Calculated properties

- substitutional F at the O site in amorphous InGaZnO4, oxygen site, original nearest neighbors: Ga 1.92 Å, Zn 1.94 Å, Zn 1.99 Å, Zn 2.06 Å: HSE06 (relaxed in HSE06) (remark: a learned potential made the glass; not checked against measurements; one site in one model) (+1/-1) CTL below the CBM -0.74 eV